At the level of a mean-field microkinetic model on RPBE//rev-vdW-DF2 (worse than guessing on published processes), thermal ALD of W on W(110) using WF6 followed by AlH3(N(CH3)3) (doses: 10 Pa for 2 s then 100 Pa for 10 s, with 5 s purges) (remark: this model missed its lab check; some by-products' volatility is assumed; saturation is unsure, as dense layers rebuild the surface; the cycles deposit an excess of the co-reactant's metal, off the film's composition, with solid WC favoured; the co-reactant alone keeps depositing its own metal) shows a net W growth per cycle (300 °C) of 14 atoms/nm² and a net W growth per cycle (400 °C) of 12 atoms/nm².